| crystal | space group | system | functional | result | measured |
|---|---|---|---|---|---|
| orthorhombic Ag2SiS3 | Cmc2_1, #36 | bands: hse06, direction: fastest, kelvin: 300, field: 100, length: 50 | ensemble Monte Carlo (on r²SCAN's valleys corrected by HSE06) | peak drift velocity v_p of electrons 1.53 10⁷ cm/s; E-field to attain 90% of max. electron velocity 47 kV/cm; field E_peak of maximum electron drift velocity 65 kV/cm; relative decrease in electron velocity between the peak-velocity field and twice that field 32 %; electron v_d (100 kV/cm) 1.28 10⁷ cm/s; average electron energy at 100 kV/cm 0.343 eV | - |
| HfNiGe | F-43m | - | Meep, on r²SCAN with the gap of HSE06 | polarization extinction ratio (PER) of the wire grid at 365 nm 42.5 dB; TM transmittance of the wire-grid polarizer at 365 nm 56 % | - |
| chalcopyrite copper aluminum diselenide | - | - | HSE06 hybrid DFT | assured p-type complexity factor at the HSE06 level 0.9; assured hole density-of-states effective mass (HSE06) 0.71 mₑ; HSE06 Fermi surface complexity factor for electrons 0.9; smallest principal electron effective mass (HSE06) 0.16 mₑ; maximum eigenvalue of the electron effective mass tensor at the HSE06 level 0.17 mₑ; minimum same-k energy spacing from the lowest conduction band to the next near the conduction band minimum in HSE06 0.40 eV | - |
| monoclinic AlZnNOF6 | C2/m, #12 | - | r2SCAN meta-GGA | total magnetic moment per atom 0.00 μB/atom | - |
| zircon thorium germanate | - | - | r2SCAN meta-GGA | E_form -3.02 eV atom⁻¹ | - |
| tetragonal AgCuLi4Sb2 | P-4m2, #115 | - | r²SCAN+rVV10 | total magnetic moment per atom 0.00 μB/atom | - |
| hexagonal Ru3MgB4 | P6_3/m, #176 | - | r²SCAN+rVV10 | E_form -0.24 eV atom⁻¹ | - |
| trigonal Sn4InSb7 | P-3m1, #164 | - | optB88-vdW | average volume per atom 30.7 Å³/atom | - |
| rhombohedral Bi2Y4KTe3 | R-3m, #166 | spin-orbit: if heavy | the bands' velocities (r²SCAN, with PBEsol's spin-orbit correction) | plasma frequency (r2SCAN, with any SOC correction) 2.16 eV | - |
| tetragonal Sn2GaSi2 | I-4, #82 | - | r²SCAN+rVV10 | E_form 0.19 eV atom⁻¹ | - |
| orthorhombic BeMgSiO4 | Cmcm, #63 | - | r2SCAN meta-GGA | electronic contribution to the dielectric constant 2.86; wavenumber of the lowest optical phonon at the Γ point 191 cm-1; wavenumber of the highest vibrational mode at the Brillouin zone center with TO–LO splitting 1105 cm-1 | - |
| cubic PdRuCa2H6 | Fm-3m, #225 | - | HSE06 hybrid DFT | theoretical band gap 0.59 eV | - |
| cubic Al12Mg12YLi4 | I-43m, #217 | - | r2SCAN meta-GGA | bulk modulus B_0 53 GPa | - |
| monoclinic lead selenite | P2_1/m, #11 | - | DD-RSH-CAM with spin-orbit coupling | theoretical band gap 4.79 eV | band gap 3.17 eV |
| cubic Si26C27P | F-43m, #216 | - | r2SCAN meta-GGA | modulus of elasticity in shear 194 GPa; E 453 GPa | - |
| trigonal WTaC | P31m, #157 | - | r2SCAN meta-GGA | modulus of elasticity in shear 170 GPa; E 432 GPa | - |